Within RPBE//rev-vdW-DF2, Ni(CO)/NiAl(110) with mixed Al/Ni termination (remark: the same calculation in rev-vdW-DF2 missed its lab check) is found to have a formation energy relative to Ni(s), CH4(g), H2O(g) and H2(g) of 2.11 eV.

Within r2SCAN-D4//ωB97X-D3(BJ), the gas-phase dissociative electron attachment e⁻ + SnMeI → SnMe + I⁻ (remark: not checked against measurements) is found to have a thermochemical threshold Eth(0 K) of -0.17 eV.

An O atom (bonded to 1 Ga and 3 Zn; 2.98 Å from the defect) at an O vacancy holding one H (charge +1; as H on metal; the missing O was bonded to 3 Ga; nearest metals Ga at 1.7 Å, Ga at 2.0 Å, Ga at 2.7 Å, Zn at 3.2 Å and Zn at 3.2 Å) in amorphous oxide of Ga and Zn in the atomic ratio 1:1 was studied in HSE06 on r2SCAN geometries (remark: such values missed their lab check; a learned potential made the glass), where its ¹⁷O quadrupolar coupling constant C_Q equals 2.42 MHz.

The reaction [C6H6N]* + Mo(CO)6 → [C6H6N]Mo(CO)5* + CO at a full inhibitor layer of aniline (bound by aniline + OH* → C6H6N* + H2O; 4.5 per nm²), less one molecule per cell, on OH-terminated amorphous Al2O3 (7.2 OH nm⁻²) (1.11 nm² cell, gas at 10 Pa) was studied in transition-state theory on r2SCAN+rVV10 (remark: not checked against measurements; one patch of a glass that a learned potential made; the slab has a lower form; with estimated vibrations), where its log10 of net reaction events per site per second at 150 °C, disregarding competing reactions equals -15.8, its log10 of net reaction events per site per second at 250 °C, disregarding competing reactions equals -12.8 and its log10 of net reaction events per site per second at 350 °C, disregarding competing reactions equals -10.8.

An In atom (neighbours O at 2.11, 2.16, 2.21, 2.24, 2.27 and 2.30 Å; nearest metal Zn at 3.17 Å; 4.74 Å from the defect) at an O vacancy holding one H (charge 0; as H on metal; the missing O was bonded to 3 In and 1 Zn; nearest metals In at 1.8 Å, Zn at 2.1 Å, In at 2.2 Å, In at 2.4 Å and Ga at 3.3 Å) in amorphous mixed oxide of indium, gallium and zinc in the atomic proportions 2:1:1 was studied in LAK on r2SCAN geometries (remark: a learned potential made the glass; it may ionize in a larger cell; this form is never the stable one in HSE06), where its spin-up minus spin-down s-electron count in the atomic PAW sphere equals 0.001 electrons, its on-site p spin magnetisation within the PAW radius equals -0.002 electrons and its d-orbital spin population in the atom's PAW sphere equals 0.000 electrons.

One N2 molecule in F-doped silicon oxide (SiOF) with 7 at.% F (amorphous Si36F8O68 model) (at one cell's lowest site, centred 3.18 Å from the nearest atom of the undisturbed glass, closest contact N to O 3.00 Å) was studied in rev-vdW-DF2 on r2SCAN+rVV10 geometries (remark: not checked against measurements; the glass is a bond-switching model), where its solution energy (relative to the free gas, negative if bound) equals -0.26 eV.

Within DFT-r2SCAN, an O atom (bonded to 2 In, 1 Ga and 1 Zn; to 2 In and 1 Ga without the defect; 3.46 Å from the defect) at an O vacancy (charge 0; the missing O was bonded to 1 In and 3 Zn; nearest metals In at 1.6 Å, Zn at 1.8 Å, Zn at 2.3 Å, Zn at 2.4 Å and Ga at 3.6 Å) in amorphous mixed oxide of indium, gallium and zinc in the atomic proportions 1:1:2 (remark: not checked against measurements; a learned potential made the glass; with the core hole its sign may differ) is found to have an O 1s BE shift (initial state only) vs. mean O BE of the defect-free film of 0.03 eV and an initial-state chemical shift of the O 1s XPS binding energy from the same atom's defect-free value of 0.11 eV.

V_O with added N near the a-SiO2/a-InGaZnO4 interface (model 2) (1.8 Å into the amorphous SiO2 from interface 2) was studied in DFT-r2SCAN (remark: one site in one model; shallow levels aren't counted), where its energetically favored charge state with the Fermi level at the top of the valence band of amorphous InGaZnO4 equals 2 e and its q at EF = E_CBM of amorphous InGaZnO4 equals -1 e.

Within transition-state theory on RPBE//r2SCAN+rVV10, the reaction Cl* + H* → HCl(g) (recombinative desorption) at neighbouring atoms of two dimers in one row (Si-Cl and Si-H) on Si (001) (2x1, otherwise H-covered, dimer partner of first atom: 1 Ga) (no H on Ga, 2.36 nm² cell) (remark: r2SCAN+rVV10 missed its lab check on barriers; a lower path may exist; the products lie above the transition state) is found to have a lg(k/s⁻¹) at 400 °C of -5.8, a lg(k/s⁻¹) at 600 °C of -1.3, a lg(k/s⁻¹) at 800 °C of 1.5 and a lg(k/s⁻¹) at 1000 °C of 3.5.

Within PBEsol ΔSCF on HSE06 geometries, a Si atom (bonded to 4 O at 1.58 to 1.66 Å; 4.4 Å from the defect's centre; 2.4 Å into the amorphous SiO2 from the interface at the N face (000-1) of GaN) at interstitial H (charge -1; 4.0 Å into the amorphous SiO2 from the interface at the N face (000-1) of GaN) in a stack of polar-oriented GaN with SiO2 overlayers (remark: atoms' shifts narrowly missed their lab check; one small model of the interface; atoms move off their sites; the frozen core made Si's shifts 12% too large in test molecules) is found to have a core-hole screening part of the silicon 2p XPS peak shift from the mean position inside the defect-free amorphous SiO2 layer of -0.30 eV.

Within transition-state theory on optB88-vdW//r2SCAN+rVV10, the reaction Hf(OiPr)4 → C12H27HfO4* + H* (by C-H scission, with the H going to the surface's N; Hf(OiPr)4 = tetraisopropoxohafnium) on pristine TiN(100) (1.78 nm² cell, gas at 10 Pa) (remark: r2SCAN+rVV10 missed its lab check on sticking probabilities; the product can fall back, so it assumes a further step that takes 1 s) is found to have a log10 of net reaction events per site per second at 150 °C, disregarding competing reactions of -13.8, a log10 of net reaction events per site per second at 250 °C, disregarding competing reactions of -11.2, a log10 of net reaction events per site per second at 350 °C, disregarding competing reactions of -9.5 and a log10 of net reaction events per site per second at 450 °C, disregarding competing reactions of -8.2.

The reaction [C3H9O3Si]* + HfCl4 → Cl* + [C3H9O3Si]HfCl3* at a full inhibitor layer of trimethoxy(phenyl)silane (bound by SiPh(OMe)3 → SiC9H13O3* + ½ H2; 1.3 per nm²) on W (110), bare (1.48 nm² cell, gas at 10 Pa) was studied in transition-state theory on optB88-vdW//r2SCAN+rVV10 (remark: not checked against measurements; a lower path may exist; from a constrained structure, not a true saddle; the product can fall back, so it assumes a further step that takes 1 s; the top may be a constrained point on the way into the layer; with estimated vibrations), where its log10 of net reaction events per site per second at 150 °C, disregarding competing reactions equals 1.1, its log10 of net reaction events per site per second at 250 °C, disregarding competing reactions equals 0.0 and its log10 of net reaction events per site per second at 350 °C, disregarding competing reactions equals -2.1.